First-principles data

AlN (aluminum nitride), substitutional Ge on the Al site complexed with a N vacancy defect (Ge_Al–v_N), net spin 1 μB at charge -1 and 0 μB at charge -2, in a metastable form at charge -1; HSE06 + one-dimensional multiphonon theory (remark: one charge is never the lowest (negative U); other routes probably dominate; depends on where the coupling is taken; such values missed their lab check badly, and real capture can be far faster); electron capture cross section by direct multiphonon emission at 300 K for the defect in charge state -1: 2.8e-20 cm²; electron capture cross section by direct multiphonon emission at 150 K for the defect in charge state -1: 5e-21 cm²; electron capture cross section by direct multiphonon emission at 450 K for the defect in charge state -1: 6.7e-20 cm²; C_n (300 K, direct multiphonon capture, defect charge q = -1 before capture): 6e-13 cm³/s; activation energy of the electron capture cross-section near 300 K, charge state -1: 0.06 eV
monoclinic zirconium dioxide [P21/c], substitutional Ir on the Zr site (Ir_Zr), net spin 1 μB at charge -2 and 0 μB at charge -3; HISS + one-dimensional multiphonon theory with HSE06 coupling (remark: one charge is never the lowest (negative U); such values missed their lab check badly, and real capture can be far faster); electron capture cross section by direct multiphonon emission at 300 K for the defect in charge state -2: 1.3e-18 cm²
C-type yttria, substitutional vanadium on the Y site, on the Y site with 6 O neighbours at a mean 2.28 Å, net spin 0 μB at charge +2 and 1 μB at charge +1; HISS + one-dimensional multiphonon theory with HSE06 coupling (remark: the host also self-traps holes; such values missed their lab check badly, and real capture can be far faster); σ_p (direct multiphonon, 300 K, q = +1): 2.1e-20 cm²
4H-SiC [P63mc], Sc on Si's site next to a vacancy of C, on the hexagonal site of C and the quasi-cubic site of Si, net spin 0 μB at charge +1 and 1 μB at charge 0; DD-r2SCAN + one-dimensional multiphonon theory with HSE06 coupling (remark: from an extrapolated curve; other routes probably dominate; such values missed their lab check badly, and real capture can be far faster); electron capture cross section by direct multiphonon emission at 300 K for the defect in charge state +1: 1.5e-20 cm²
α-aluminum oxide, substitutional Ta on the Al site (Ta_Al), net spin 1 μB at charge -3 and 0 μB at charge -4, in a metastable form at charge -3; HSE06 + one-dimensional multiphonon theory (remark: one charge is never the lowest (negative U); an unsure charge correction; other routes probably dominate; the repulsion is overstated; such values missed their lab check badly, and real capture can be far faster); electron capture cross section by direct multiphonon emission at 300 K for the defect in charge state -3: 5.1e-23 cm²; electron capture cross section by direct multiphonon emission at 150 K for the defect in charge state -3: 1.6e-24 cm²; electron capture cross section by direct multiphonon emission at 450 K for the defect in charge state -3: 2.4e-22 cm²; C_n (300 K, direct multiphonon capture, defect charge q = -3 before capture): 9.6e-16 cm³/s; activation energy of the electron capture cross-section near 300 K, charge state -3: 0.11 eV
HfZrO4 (HZO) [Pc], substitutional W on the Hf site complexed with H in an interstitial position (W_Hf–H_i), net spin 1 μB at charge -2 and 0 μB at charge -3, in a metastable form at charge -2; HISS + one-dimensional multiphonon theory with HSE06 coupling (remark: such values missed their lab check badly, and real capture can be far faster); electron capture cross section by direct multiphonon emission at 300 K for the defect in charge state -2: 5.5e-18 cm²
rutile TiO2 [P42/mnm], Pd on Ti's site, net spin 1 μB at charge -1 and 2 μB at charge -2; HSE06 + one-dimensional multiphonon theory (remark: a lower electronic state was found; depends on the cell's size; from an extrapolated curve; other routes probably dominate; such values missed their lab check badly, and real capture can be far faster); electron capture cross section by direct multiphonon emission at 300 K for the defect in charge state -1: 8e-18 cm²; electron capture cross section by direct multiphonon emission at 150 K for the defect in charge state -1: 1.1e-17 cm²; electron capture cross section by direct multiphonon emission at 450 K for the defect in charge state -1: 6.3e-18 cm²; C_n (300 K, direct multiphonon capture, defect charge q = -1 before capture): 9.9e-11 cm³/s; activation energy of the electron capture cross-section near 300 K, charge state -1: -0.01 eV
Si (silicon), Au substitutional complexed with a Sn substitutional (Au_Si–Sn_Si), net spin 1 μB at charge 0 and 0 μB at charge -1; DD-r2SCAN + one-dimensional multiphonon theory with HSE06 coupling (remark: from an extrapolated curve; other routes probably dominate; such values missed their lab check badly, and real capture can be far faster); σ_p (direct multiphonon, 300 K, q = -1): 1.1e-23 cm²
β-Si3N4 [P63/m], B on Si's site next to O on N's site, on the N site with 3 Si neighbours at a mean 1.74 Å, net spin 1 μB at charge -1 and 0 μB at charge -2, in a metastable form at charge -1; HISS + one-dimensional multiphonon theory with HSE06 coupling (remark: one charge is never the lowest (negative U); the pair isn't bound at some charges; such values missed their lab check badly, and real capture can be far faster); electron capture cross section by direct multiphonon emission at 300 K for the defect in charge state -1: 3.6e-17 cm²
α-quartz SiO2 [P3221], F on O's site next to interstitial H, net spin 1 μB at charge +1 and 0 μB at charge 0; r2SCAN + one-dimensional multiphonon theory with HSE06 coupling (remark: one charge is never the lowest (negative U); one vibration describes it poorly; from an extrapolated curve; other routes probably dominate; such values missed their lab check badly, and real capture can be far faster); σ_p (direct multiphonon, 300 K, q = 0): 3.1e-23 cm²
monoclinic hafnia [P21/c], substitutional Mg on the Hf site complexed with substitutional Ti on the Hf site (Mg_Hf–Ti_Hf), net spin 1 μB at charge -1 and 0 μB at charge -2; HISS + one-dimensional multiphonon theory with HSE06 coupling (remark: one charge is never the lowest (negative U); the carrier changes its orbital on the way; the host also self-traps holes; from an extrapolated curve; near or past the s-wave limit, so it only shows fast capture; such values missed their lab check badly, and real capture can be far faster); σ_p (direct multiphonon, 300 K, q = -2): 2.8e-12 cm²
antiferrodistortive STO, substitutional Cr on the Ti site (Cr_Ti), net spin 2 μB at charge 0 and 3 μB at charge -1; HISS + one-dimensional multiphonon theory with HSE06 coupling (remark: the carrier changes its orbital on the way; depends on the cell's size; may include a distortion of the host itself; from an extrapolated curve; other routes probably dominate; such values missed their lab check badly, and real capture can be far faster); σ_p (direct multiphonon, 300 K, q = -1): 1.1e-15 cm²
hexagonal La2O3 [P-3m1], interstitial O, net spin 1 μB at charge -1 and 0 μB at charge -2; HISS + one-dimensional multiphonon theory with HSE06 coupling (remark: one charge is never the lowest (negative U); the carrier changes its orbital on the way; the host also self-traps holes; from an extrapolated curve; depends on where the coupling is taken; such values missed their lab check badly, and real capture can be far faster); σ_p (direct multiphonon, 300 K, q = -2): 1.1e-15 cm²
β-gallium(III) oxide, substitutional N on the O site complexed with H in an interstitial position (N_O–H_i), on the O site with 3 Ga neighbours at a mean 1.87 Å, net spin 1 μB at charge +1 and 0 μB at charge 0, in a metastable form at charge +1; HISS + one-dimensional multiphonon theory with HSE06 coupling (remark: one charge is never the lowest (negative U); the host also self-traps holes; from an extrapolated curve; other routes probably dominate; such values missed their lab check badly, and real capture can be far faster); σ_p (direct multiphonon, 300 K, q = 0): 1.3e-16 cm²
InGaZnO4 (IGZO) [P2/m], substitutional Li on the Zn site complexed with substitutional Sn on the In site (Li_Zn–Sn_In), with its cations ordered, on the In site with 6 O neighbours at a mean 2.19 Å, net spin 2 μB at charge +2 and 1 μB at charge +1; DD-r2SCAN + one-dimensional multiphonon theory with HSE06 coupling (remark: the pair isn't bound at some charges; from an extrapolated curve; such values missed their lab check badly, and real capture can be far faster); σ_p (direct multiphonon, 300 K, q = +1): 7.1e-19 cm²
bixbyite In2O3 [Ia-3], F on O's site next to a vacancy of In, on the In site with 6 O neighbours at a mean 2.19 Å, net spin 1 μB at charge +1 and 0 μB at charge 0; HISS + one-dimensional multiphonon theory with HSE06 coupling (remark: one charge is never the lowest (negative U); other routes probably dominate; such values missed their lab check badly, and real capture can be far faster); electron capture cross section by direct multiphonon emission at 300 K for the defect in charge state +1: 2.4e-17 cm²
GaN (gallium nitride), substitutional Li on the Ga site complexed with substitutional Mg on the Ga site (Li_Ga–Mg_Ga), net spin 1 μB at charge -2 and 0 μB at charge -3; HISS + one-dimensional multiphonon theory with HSE06 coupling (remark: the pair isn't bound at some charges; such values missed their lab check badly, and real capture can be far faster); electron capture cross section by direct multiphonon emission at 300 K for the defect in charge state -2: 5.9e-21 cm²
zinc-blende GaAs [F-43m], Te on As's site next to a vacancy of Ga, net spin 1 μB at charge -1 and 0 μB at charge -2; r2SCAN + one-dimensional multiphonon theory with HSE06 coupling (remark: depends on the cell's size; from an extrapolated curve; other routes probably dominate; such values missed their lab check badly, and real capture can be far faster); σ_p (direct multiphonon, 300 K, q = -2): 1.4e-16 cm²